Simulation summary

* orthorhombic Mn2C [Pbcn, #60]: DFT (r2SCAN) total magnetic moment per atom 1.78 μB/atom